DFT results

* Ni₂PdSi₄ in Cm: DFT-HSE06 (remark: doubtful: it includes the strain energy of another functional's geometry) energy of mixing from Pd3Si4 and Ni3Si4 in the C2/m structure 32.53 meV/atom